DFT results

- SrIn2SnO6 in No. 148, -0.5% biaxial strain in the (0001) plane: SevenNet-l3i5 (machine-learned potential) total energy per atom referenced to zero strain 0.647 meV per atom, mean in-plane stress (negative in compression) -1.292 GPa
- Fe4CoPd2Ni in No. 139, -1.2% biaxial strain in the (001) plane: SevenNet-l3i5 (machine-learned potential) total energy per atom referenced to zero strain 2.493 meV per atom, mean in-plane stress (negative in compression) -2.755 GPa
- CrFe5Al4 in P4/mmm, +0.75% uniaxial strain along [001]: MACE-MPA-0 (machine-learned potential) total energy per atom referenced to zero strain 0.262 meV per atom, uniaxial stress (+ tensile, − compressive) 0.934 GPa
- ordered GaP0.5As0.375Sb0.125 in No. 156, +2% uniaxial strain along [11-20], other dimensions held: GFN1-xTB (tight binding) total energy per atom referenced to zero strain 2.982 meV per atom, uniaxial stress (+ tensile, − compressive) 2.009 GPa
- Sc2PdSi2 in No. 12, +1.2% uniaxial strain along [001]: r2SCAN total energy per atom referenced to zero strain 1.255 meV per atom, uniaxial stress (+ tensile, − compressive) 1.954 GPa
- ordered Mn3Si0.5Ge0.5C in No. 121, +1% biaxial strain in the (001) plane: SevenNet-l3i5 (machine-learned potential) total energy per atom referenced to zero strain 2.927 meV per atom, mean in-plane stress (negative in compression) 4.219 GPa
- Hf2Zr2Al3 in No. 191, -1% biaxial strain in the (0001) plane: MACE-MPA-0 (machine-learned potential) total energy per atom referenced to zero strain 2.598 meV per atom, mean in-plane stress (negative in compression) -2.156 GPa
- Ta5Mn4Ni in No. 123, +3% biaxial strain in the (001) plane: r2SCAN total energy per atom referenced to zero strain 31.91 meV per atom, mean in-plane stress (negative in compression) 12.04 GPa
- 3R graphite (carbon), +1.5% uniaxial strain along [11-20]: LDA total energy per atom referenced to zero strain 5.295 meV per atom, uniaxial stress (+ tensile, − compressive) 15.71 GPa
- Ca2B2SiO7 in No. 113, +2% uniaxial strain along [100], other dimensions held: r2SCAN total energy per atom referenced to zero strain 3.457 meV per atom, uniaxial stress (+ tensile, − compressive) 5.965 GPa
- Ni7Mg in No. 225, +1% biaxial strain in the (001) plane, other dimensions held: PBEsol total energy per atom referenced to zero strain 2.593 meV per atom, mean in-plane stress (negative in compression) 3.883 GPa
- Pd8Ga6SnGe in R3, +1% biaxial strain in the (0001) plane, other dimensions held: PET-OMAD-S (machine-learned potential) total energy per atom referenced to zero strain 2.661 meV per atom, mean in-plane stress (negative in compression) 2.761 GPa
- Ca3GeO5 in No. 215, -0.5% biaxial strain in the (001) plane: PBEsol total energy per atom referenced to zero strain 0.230 meV per atom, mean in-plane stress (negative in compression) -0.443 GPa
- PtPdV6Si4 in No. 6, -3% uniaxial strain along [010], other dimensions held: PET-OMat-S (machine-learned potential) total energy per atom referenced to zero strain 10.77 meV per atom, uniaxial stress (+ tensile, − compressive) -8.450 GPa
- ε-FeSi in P213, -1.5% uniaxial strain along [110]: r2SCAN total energy per atom referenced to zero strain 3.277 meV per atom, uniaxial stress (+ tensile, − compressive) -6.541 GPa
- CaFeIrGe2 in No. 119, +1.5% biaxial strain in the (100) plane, other dimensions held: MACE-MPA-0 (machine-learned potential) total energy per atom referenced to zero strain 5.162 meV per atom, mean in-plane stress (negative in compression) 3.018 GPa